Calculated properties

At the PBE level, the monoclinic Mo2CoS4 (001) surface (C2/m) (5.4 Å film) shows a surface formation energy of 1.59 J/m2.
According to PET-OMat-S (machine-learned potential), the cubic Cu (001) surface (Fm-3m) (5.3 Å film) has a surface formation energy of 1.62 J/m2. In the lab, Cu (Fm-3m) shows a mean surface energy of 1.78 J/m².
According to CHGNet 0.3.0 (machine-learned potential), the (110) surface of theta-Al2O3 (C2/m) (8.6 Å film) has a surface formation energy of 1.52 J/m2. When Al2O3 (phase not stated) is measured, the mean surface energy is 0.905 J/m² (polycrystal).
According to PET-MAD-S 1.6 (machine-learned potential), the cubic SrB6 (110) surface (Pm-3m) (5.9 Å film) has a surface formation energy of 3.25 J/m2.
At the PET-MAD-S 1.6 (machine-learned potential) level, the cubic SrF2 (111) surface (6.6 Å film) shows a surface formation energy of 0.45 J/m2. When it is measured, the surface energy is 0.42 J/m² (single crystal, (111) face, cleavage).
At the PBEsol level, the rhombohedral MgGeN2 (11-20) surface (R-3m) (7.4 Å film) shows a surface formation energy of 2.29 J/m2.
According to PET-OMat-S (machine-learned potential), the (100) surface of Mn2FeGe (Ama2) (8.2 Å film) has a surface formation energy of 1.61 J/m2.
At the r2SCAN level, the C11b Zr2Pd (100) surface (6.6 Å film) (remark: doubtful: it includes the strain energy of another functional's geometry) shows a surface formation energy of 1.95 J/m2.
At the revPBE level, the MnP-type PdGe (010) surface (5.4 Å film) (remark: doubtful: it includes the strain energy of another functional's geometry) shows a surface formation energy of 0.97 J/m2.
At the LDA level, the anti-CdI2-type Ti2O (10-10) surface (P-3m1) (7.7 Å film) (remark: doubtful: it includes the strain energy of another functional's geometry) shows a surface formation energy of 2.99 J/m2.
According to r2SCAN, the orthorhombic Ca2Sn (001) surface (Pnma) (14.4 Å film) (remark: doubtful: it includes the strain energy of another functional's geometry) has a surface formation energy of 1.10 J/m2.
At the LDA level, the tetragonal CuBi2 (101) surface (I4/mcm) (11.0 Å film) (remark: doubtful: it includes the strain energy of another functional's geometry) shows a surface formation energy of 0.44 J/m2.
At the MACE-MPA-0 (machine-learned potential) level, the α-Sr2VO4 (001) surface (19.1 Å film) shows a surface formation energy of 0.57 J/m2.
At the r2SCAN level, the fluorite CdF2 (111) surface (Fm-3m) (15.8 Å film) shows a surface formation energy of 0.48 J/m2.
According to PBEsol, the trigonal Ta2N (10-10) surface (P-31m) (4.6 Å film) has a surface formation energy of 3.02 J/m2.
According to LDA, the β-LiAl (110) surface (Fd-3m) (8.9 Å film) (remark: doubtful: it includes the strain energy of another functional's geometry) has a surface formation energy of 0.88 J/m2.
At the PBEsol level, the tetragonal BaCr2As2 (101) surface (I4/mmm) (3.8 Å film) (remark: not the ground state) shows a surface formation energy of 1.09 J/m2.
At the PBE level, the wurtzite MgO (11-20) surface (6.6 Å film) shows a surface formation energy of 1.32 J/m2. As measured, MgO (Fm-3m) has a mean surface energy of 0.957 J/m² (surface free energy, from surface enthalpy and entropy, powder heat capacity calorimetry).
At the LDA level, the (010) surface of Ni2GeSi (Pmn21) (5.4 Å film) (remark: doubtful: it includes the strain energy of another functional's geometry) shows a surface formation energy of 2.10 J/m2.
At the PBEsol level, the (110) surface of rock-salt KCl (Fm-3m) (6.6 Å film) shows a surface formation energy of 0.28 J/m2. As measured, KCl (Fm-3m) has a mean surface energy of 0.11 J/m² (298 K).
At the PBE level, the orthorhombic GaAl2As3 (100) surface (Imm2) (8.0 Å film) (remark: doubtful: it includes the strain energy of another functional's geometry) shows a surface formation energy of 0.65 J/m2.
According to PBEsol, the TiSi2-type TiGe2 (010) surface (6.4 Å film) has a surface formation energy of 1.50 J/m2.
At the r2SCAN level, the rock-salt PbTe (001) surface (9.7 Å film) shows a surface formation energy of 0.25 J/m2.
At the MACE-MPA-0 (machine-learned potential) level, the (100) surface of TiNiSi2 (Pmn21) (3.8 Å film) shows a surface formation energy of 1.52 J/m2.